DFT results

O hopping along Si¹⁺-O-Si³⁺ at a Si(001)/SiO2 interface, model B (across 31: Si-O-Si 167°) at +7.5% strain by PET-MAD (a learned potential) -> energy change in the hop 0.000 eV, migration barrier 2.03 eV
S diffusion step along O-Si⁴⁺-O in a-SiO2 (model A, site 144, θ(Si-O-Si) = 174°, 131°) by PET-MAD (a learned potential) -> energy change in the hop -2.59 eV, migration barrier 0 eV
Si⁰–Si²⁺–O migration pathway for boron at the interface of (001)-oriented silicon with SiO2 (model B, entry 20: Si–Si = 2.36 Å, Si–O–Si = 142°) by HSE06 (VASP, on relaxed structures, arrangements: 3, test path: True) -> energy change in the hop -0.551 eV, migration barrier 1.16 eV
C migration along O-Si⁴⁺-O in a-SiO2 under +0.2% strain (model A, around site 1, Si-O-Si angles 119° and 138°) by PET-MAD (a learned potential) -> energy change in the hop 0.801 eV, migration barrier 2.67 eV
nitrogen diffusion via the Si⁰–Si²⁺–O pathway at the -2.0% strained SiO2/Si(001) interface (model B, entry 30, d(Si–Si) = 2.37 Å, ∠Si–O–Si = 143°) by HSE06 hybrid DFT -> energy change in the hop 4.41 eV, migration barrier 5.04 eV
Ge migration along the Si⁰–Si²⁺–O path at the Si(001)/SiO2 interface under +0.6% strain (model A, entry 3, Si–Si distance 2.40 Å, Si–O–Si angle 126°) by r2SCAN (VASP, on a learned potential's structure, mesh: 2, spin orbit: False) -> energy change in the hop -0.132 eV, migration barrier 0.774 eV
Si migration along O-Si⁴⁺-O in amorphous SiO2 (model C, around site 33, Si-O-Si angles 126° and 155°) by PET-MAD (a learned potential) -> energy change in the hop 0.649 eV, migration barrier 1.42 eV
boron jump along Si(II)–Si(II)–CH2, with CH2 in place of oxygen, at the interface between Si(110) and SiO2 at a strain of -1.2% (model A, entry 42, Si–Si bond length 2.34 Å, Si–O–Si bond angle 145°) by r2SCAN (VASP, on a learned potential's structure) -> energy change in the hop 0.0785 eV, migration barrier 0.32 eV